Computed values

germanium (Ge) in P4_2/mnm, (100) facet, 11.2 Å film, hydrogen-capped by DFT-HSE06 => CBM depth below vacuum 3.24 eV
Nd2CN2O2 in P-3m1 by mTASK => maximum local spin moment 2.876 μ_B
Si4CGe3 in P-4m2, neutral vacancy on the Si sublattice (VSi) (next to 4 Ge), 64-atom cell, from the pure elements by DFT-PBEsol => formation energy 0.96 eV
(010)-oriented La3In2 surface in Immm, 7.4 Å film by DFT-r2SCAN => DOS within ~0.2 eV of E_F 1.071 states/eV per atom